Calculated properties

At the r2SCAN+rVV10//rev-vdW-DF2 level, the reaction H2* + Cl* → HCl* + H* on Ni-terminated δ-Ni2Si(100) (axes b < a < c) precovered with 5.7 Cl per nm² (periodic surface cell of 1.05 square nanometres) (remark: the same calculation in rev-vdW-DF2 missed its lab check on clean surfaces' barriers; an adsorbed state may be short-lived) shows an ETS − E(separately adsorbed products) of 0.64 eV. According to rev-vdW-DF2, NiCl2* dissociation to NiCl* and Cl* on the Ni/Si-terminated NiSi(111) surface at a preadsorbed I coverage of 5.2 nm⁻² (periodic surface cell of 1.16 square nanometres) (remark: this method missed its lab check on clean surfaces' barriers; the layer rearranges into a higher form than its reference, and a lower one may exist; the barrier may be too high, as the path starts above the reactants' lowest state; the saddle has no imaginary mode on a rigid slab; the saddle is mainly another motion than the bond's breaking) has an ETS − E(separately adsorbed products) of 1.08 eV. According to rev-vdW-DF2, SiH3CH3* → CH3* + SiH3* on the Co/Si-terminated CoSi(100) surface with 0.6 iPr-dad nm⁻² preadsorbed (1.56 nm² cell, iPr-dad: 1,4-diisopropyl-1,4-diazabutadiene) (remark: this method missed its lab check on clean surfaces' barriers; the barrier may be too high, as the path starts above the reactants' lowest state) has an ETS − E(separately adsorbed products) of 1.45 eV and an Ea,app (from the gas-phase reactant) of -0.03 eV. At the RPBE//rev-vdW-DF2 level, H–I bond scission in HI* to give H* and I* on Si-terminated tetragonal WSi2(112) in the presence of 14.5 preadsorbed O per nm² (periodic surface cell of 1.24 square nanometres) (remark: the surface itself rearranges; the layer rearranges into a lower form than its reference; the layer has a lower arrangement that the search missed; the barrier may be too high, as the path starts above the reactants' lowest state; the layer rearranges into a higher form than its reference, and a lower one may exist; may include a further rebuilding of the surface) shows an ETS − E(separately adsorbed products) of 2.86 eV. According to RPBE//rev-vdW-DF2, the reaction AlH(CH3)2* → AlH(CH3)* + CH3* on Al/Sc-terminated Al3Sc(111) precovered with 8.6 Cl per nm² (1.16 nm² cell) (remark: an adsorbed state may be short-lived) has an ETS − E(separately adsorbed products) of 1.44 eV. According to optB88-vdW//rev-vdW-DF2, the dissociation of adsorbed CH3 into adsorbed CH2 and adsorbed H on the Si-terminated (011) surface of PtSi (b < a < c setting) precovered with 15.8 Si per nm² (periodic surface cell of 1.58 square nanometres) (remark: the same calculation in rev-vdW-DF2 missed its lab check on clean surfaces' barriers; the surface itself rearranges; the layer rearranges into a lower form than its reference; an adsorbed state may be short-lived; the barrier may be too high, as the path starts above the reactants' lowest state; the search may have missed a lower arrangement of the layer) has an ETS − E(separately adsorbed products) of 2.16 eV. According to rev-vdW-DF2, the reaction CH2* → CH* + H* on Si-terminated TaSi2(10-12) precovered with 15.7 Si per nm² (1.53 nm² cell) (remark: this method missed its lab check on clean surfaces' barriers; the surface itself rearranges; the layer rearranges into a higher form than its reference, and a lower one may exist; an adsorbed state may be short-lived; the layer has a lower arrangement that the search missed; the barrier may be too high, as the path starts above the reactants' lowest state; the layer is metastable; only an estimate, as no saddle converged) has an ETS − E(separately adsorbed products) of 1.48 eV. At the r2SCAN+rVV10//rev-vdW-DF2 level, the dissociation of adsorbed SiCl4 into adsorbed SiCl3 and Cl on the N-covered, Si-terminated Mo3Si(110) surface (11.8 N nm⁻²) (periodic surface cell of 1.35 square nanometres) (remark: the same calculation in rev-vdW-DF2 missed its lab check on clean surfaces' barriers; the surface itself rearranges; the layer rearranges into a higher form than its reference, and a lower one may exist; the layer rearranges into a lower form than its reference; the layer has a lower arrangement that the search missed; counts from the reactant's rearranged layer; may include a further rebuilding of the surface) shows an ETS − E(separately adsorbed products) of 2.38 eV.